Computed values

Calculations on Nb3MoAl2C2 (space group P3m1) with PET-OMat-S (machine-learned potential) yield a c44 of 121.6 GPa, a ν (Hill average) of 0.246, a v_L (polycrystal) of 6.820 km s⁻¹, a speed of sound (shear waves, polycrystal) of 3.958 km s⁻¹ and a Debye temperature Θ_D from the average sound velocity of 536.6 K.
With EAM (force field), we obtain for ZrTi4Fe5 (space group P4/mmm) a c44 of 90.46 GPa, a ν (Hill average) of 0.328, a v_L (polycrystal) of 5.711 km s⁻¹, a speed of sound (shear waves, polycrystal) of 2.888 km s⁻¹ and a Debye temperature Θ_D from the average sound velocity of 396.5 K.
With PBEsol, we obtain for Cs2MgCl4 (space group I4/mmm) a c44 of 5.01 GPa, a ν (Hill average) of 0.303, a v_L (polycrystal) of 3.159 km s⁻¹, a speed of sound (shear waves, polycrystal) of 1.679 km s⁻¹ and a Debye temperature Θ_D from the average sound velocity of 178.8 K.
Calculations on Pd6Ge2S (space group P-62m) with PET-OMat-S (machine-learned potential) yield a c44 of 58.62 GPa, a ν (Hill average) of 0.405, a v_L (polycrystal) of 4.250 km s⁻¹, a speed of sound (shear waves, polycrystal) of 1.696 km s⁻¹ and a Debye temperature Θ_D from the average sound velocity of 230.6 K.
With MACE-MPA-0 (machine-learned potential), we obtain for Rh3Cu (space group R-3m) a c44 of 81.42 GPa, a ν (Hill average) of 0.301, a v_L (polycrystal) of 5.653 km s⁻¹, a speed of sound (shear waves, polycrystal) of 3.017 km s⁻¹ and a Debye temperature Θ_D from the average sound velocity of 418.6 K.
With SevenNet-0 (machine-learned potential), we obtain for MoCrC2 (space group P63/mmc) a c44 of 111.4 GPa and a ν (Hill average) of 0.346.
Calculations on MgY2Ni9 (space group R3m) with SevenNet-0 (machine-learned potential) yield a c44 of 48.24 GPa, a ν (Hill average) of 0.336, a v_L (polycrystal) of 5.311 km s⁻¹, a speed of sound (shear waves, polycrystal) of 2.642 km s⁻¹ and a Debye temperature Θ_D from the average sound velocity of 367.2 K.
With PET-OMAD-S (machine-learned potential), we obtain for Sc2C3N6 (space group R32) a c44 of 32.99 GPa, a max. Γ phonon freq. (computed cell) of 2067 1/cm, a ν (Hill average) of 0.334, a v_L (polycrystal) of 7.652 km s⁻¹, a speed of sound (shear waves, polycrystal) of 3.819 km s⁻¹ and a Debye temperature Θ_D from the average sound velocity of 536.2 K.